Al2NCl, sheet, +3% biaxial strain in its plane
functional: PBE
mean distance to the closest neighbouring atom: 1.969 Å
vertical height h between the lowest and highest atoms: 5.435 Å
minimum distance from N to its nearest neighbors: 1.836 Å
maximum first-shell bond length around nitrogen: 1.864 Å